Computed values

Task: estimate the transition-state theory on rev-vdW-DF2//r²SCAN+rVV10 result for the reaction F* + aniline → NHPh* + HF on a-HfO$_{2}$ with 6.7 F/nm² (1.19 nm² surface unit cell, gas-phase pressure of 10 Pa) (remark: not checked against measurements; one patch of a glass that a learned potential made; the slab has a lower form).
Answer: E$_{a}$ for desorption of the gaseous product (Arrhenius, 250 °C) 1.03 eV and log10[k$_{des}$(product) (s⁻¹)] at 250 °C 6.1

Task: estimate the transition-state theory on HSE06-D3(BJ)//r²SCAN+rVV10 result for the reaction N-H* + SiMe3(NMe2) → N-SiMe3* + HNMe2 (SiMe3(NMe2) = (dimethylamino)trimethylsilane) on α-cristobalite SiO2(101) with 4.9 NH2 per nm² (1.63 nm² cell, gas at 10 Pa) (remark: not checked against measurements; the slab has a lower form; the surface is metastable, as it has a lower form).
Answer: E$_{a}$ for desorption of the gaseous product (Arrhenius, 250 °C) 0.31 eV and log10[k$_{des}$(product) (s⁻¹)] at 250 °C 13.0

Task: estimate the transition-state theory on optB88-vdW//r²SCAN+rVV10 result for the reaction Co(CO)3(NO) → Co(CO)2(NO)* + CO on amorphous Si$_{3}$N$_{4}$ with 4.3 NH$_{2}$ and 4.3 NH per 100 Å² of surface (1.16 nm² surface unit cell, gas-phase pressure of 10 Pa) (remark: not checked against measurements; its edge-sharing tetrahedra may be unusually reactive; one patch of a glass that a learned potential made; the slab has a lower form).
Answer: E$_{a}$ for desorption of the gaseous product (Arrhenius, 250 °C) 0.18 eV and log10[k$_{des}$(product) (s⁻¹)] at 250 °C 12.2

Q: What does transition-state theory on rev-vdW-DF2//r²SCAN+rVV10 give for the reaction [C5HF6O2]* + Ru(tmm)(CO)3 → [C5HF6O2]Ru(tmm)(CO)2* + CO (Ru(tmm)(CO)3 = tricarbonyl(trimethylenemethane)ruthenium) at a full inhibitor layer of hexafluoroacetylacetone (enol) (bound by Hhfac → C5HO2F6* + ½ H2; 2.7 per nm²) on bare (111) face of copper (1.48 nm² surface unit cell, gas-phase pressure of 10 Pa) (remark: not checked against measurements; the separated products may be too high; with estimated vibrations)?
A: The E$_{a}$ for desorption of the gaseous product (Arrhenius, 250 °C) is 0.20 eV and the log10[k$_{des}$(product) (s⁻¹)] at 250 °C is 12.1.

Q: What does transition-state theory on r²SCAN+rVV10 give for the reaction Ru(tmm)(CO)3 → Ru(tmm)(CO)2* + CO (Ru(tmm)(CO)3 = tricarbonyl(trimethylenemethane)ruthenium) at a full inhibitor layer of (dimethylamino)trimethylsilane (bound by SiMe3(NMe2) + H* → SiC3H9* + C2H7N; 2.5 per nm²) on amorphous Si$_{2}$N$_{2}$O functionalized with NH$_{2}$ at 1.7/nm², OH at 3.4/nm² and NH at 3.4/nm² (1.18 nm² surface unit cell, gas-phase pressure of 10 Pa) (remark: not checked against measurements; a spectator ligand has slipped on or left its metal; its edge-sharing tetrahedra may be unusually reactive; one patch of a glass that a learned potential made; the slab has a lower form; with estimated vibrations)?
A: The E$_{a}$ for desorption of the gaseous product (Arrhenius, 250 °C) is 0.10 eV, the log10(A$_{des}$ / s⁻¹) for the gaseous product at 250 °C is 13.4 and the log10[k$_{des}$(product) (s⁻¹)] at 250 °C is 12.4.

Task: estimate the transition-state theory on HSE06-D3(BJ)//r²SCAN+rVV10 result for the reaction O-H* + MoO2Cl2 → O-MoO2Cl* + HCl at a full inhibitor layer of HCOOH (bound by HCOOH + OH* → CHO2* + H2O; 4.5 per nm²), less one molecule per cell, on OH-terminated amorphous Al$_{2}$O$_{3}$ (7.2 OH nm⁻²) (1.11 nm² surface unit cell, gas-phase pressure of 10 Pa) (remark: not checked against measurements; one patch of a glass that a learned potential made; the slab has a lower form; with estimated vibrations).
Answer: E$_{a}$ for desorption of the gaseous product (Arrhenius, 400 °C) 0.38 eV and log10[k$_{des}$(product) (s⁻¹)] at 400 °C 12.3

Q: What does transition-state theory on ωB97M-V//r²SCAN+rVV10 give for the reaction C4H9O2* + H2O → C4H10O2 + OH* at a full inhibitor layer of butanal (bound by butanal + H* → C4H9O*; 3.0 per nm²) on hydroxylated monoclinic ZrO$_{2}$($\bar{1}$11) with 4.5 bridging OH nm⁻² (1.33 nm² surface unit cell, gas-phase pressure of 10 Pa) (remark: r2SCAN+rVV10 missed its lab check on layers' densities and losses)?
A: The E$_{a}$ for desorption of the gaseous product (Arrhenius, 250 °C) is 1.52 eV and the log10[k$_{des}$(product) (s⁻¹)] at 250 °C is 4.2.

Task: estimate the transition-state theory on HSE06-D3(BJ)//r²SCAN+rVV10 result for the reaction O-H* + Ru(EtCp)2 → O-Ru(EtCp)* + EtCpH (Ru(EtCp)2 = bis(ethylcyclopentadienyl)ruthenium) at a full inhibitor layer of butanethiol (bound by BuSH + OH* → C4H9S* + H2O; 3.1 per nm²), less one molecule per cell, on amorphous Ta2O5 with 4.7 OH per nm² (1.27 nm² cell, gas at 10 Pa) (remark: not checked against measurements; one patch of a glass that a learned potential made; the slab has a lower form; with estimated vibrations).
Answer: E$_{a}$ for desorption of the gaseous product (Arrhenius, 250 °C) 0.99 eV and log10[k$_{des}$(product) (s⁻¹)] at 250 °C 10.1

Q: What does transition-state theory on r²SCAN+rVV10 give for the reaction O-H* + Hf(MeCp)2Me2 → O-Hf(MeCp)2Me* + CH4 (Hf(MeCp)2Me2 = dimethylbis(methylcyclopentadienyl)hafnium) on model native oxide of W: a-WO$_{3}$, 4.1 OH nm⁻² (1.46 nm² surface unit cell, gas-phase pressure of 10 Pa) (remark: not checked against measurements; one patch of a glass that a learned potential made)?
A: The E$_{a}$ for desorption of the gaseous product (Arrhenius, 250 °C) is 0.07 eV, the log10(A$_{des}$ / s⁻¹) for the gaseous product at 250 °C is 13.3 and the log10[k$_{des}$(product) (s⁻¹)] at 250 °C is 12.6.

Q: What does transition-state theory on optB88-vdW//r²SCAN+rVV10 give for the reaction C5H7O2* + H2 → Hacac + H* at a full inhibitor layer of acetylacetone (enol) (bound by Hacac + OH* → C5H7O2* + H2O; 2.8 per nm²) on OH-terminated wz-CoO(0001), 5.7 bridge-bonded OH per nm², a model for cobalt's native oxide (1.40 nm² surface unit cell, gas-phase pressure of 10 Pa) (remark: r2SCAN+rVV10 missed its lab check on layers' densities and losses; this method nearly closes the oxide's gap)?
A: The E$_{a}$ for desorption of the gaseous product (Arrhenius, 250 °C) is 0.73 eV and the log10[k$_{des}$(product) (s⁻¹)] at 250 °C is 11.1.

Task: estimate the transition-state theory on rev-vdW-DF2//r²SCAN+rVV10 result for the reaction O-H* + HfCl4 → O-HfCl3* + HCl on a-MoO$_{3}$ surface (4.1 OH nm⁻²) representing the native oxide of molybdenum (1.46 nm² surface unit cell, gas-phase pressure of 10 Pa) (remark: not checked against measurements; one patch of a glass that a learned potential made).
Answer: E$_{a}$ for desorption of the gaseous product (Arrhenius, 250 °C) 0.42 eV and log10[k$_{des}$(product) (s⁻¹)] at 250 °C 11.5

Task: estimate the transition-state theory on optB88-vdW//r²SCAN+rVV10 result for the reaction NH2* + BuSH → SBu* + NH3 (BuSH = butanethiol) on AlN(0001) slab in which three of every four top aluminum atoms carry NH$_{2}$ and the fourth carries NH$_{3}$ (1.00 nm² surface unit cell, gas-phase pressure of 10 Pa) (remark: not checked against measurements; the polar slab has an unscreened field).
Answer: E$_{a}$ for desorption of the gaseous product (Arrhenius, 250 °C) 0.21 eV and log10[k$_{des}$(product) (s⁻¹)] at 250 °C 11.7